Computed values

Pd4GeSn in P-6m2
functional: PBE+rVV10L
average DOS within approximately ±0.2 eV of the Fermi level: 0.463 states/eV per atom

MoNbS4, atomically thin sheet, ε_yy = +3%, other strain components zero, y in-plane and ⊥ shortest lattice vector
functional: LDA
average DOS within approximately ±0.2 eV of the Fermi level: 0.469 states/eV per atom

PbIr in P6/mmm
functional: r2SCAN
average DOS within approximately ±0.2 eV of the Fermi level: 0.334 states/eV per atom

Mo3Nb in Cmmm
functional: LDA
average DOS within approximately ±0.2 eV of the Fermi level: 0.497 states/eV per atom
average v_F: 7.129 10⁵ m/s